Simulation summary

Q: What does vdW-DF-cx give for Al4FeV3Mn8 in #221 (remark: doubtful: it includes the strain energy of another functional's geometry)?
A: The formation energy referenced to the Fm-3m phases of Mn2FeAl and Mn2VAl is -11.89 meV per atom.